Calculated properties

We ran MACE-MPA-0 (machine-learned potential) on rhombohedral LiInAg$_6$O$_4$ [R$\bar{3}$m] (remark: doubtful: the cell and its end members may not have kept one structure) and found that its LiAg$_3$O$_2$–InAg$_3$O$_2$ mixing energy (R$\bar{3}$m endmembers as reference) is 30.50 meV per atom.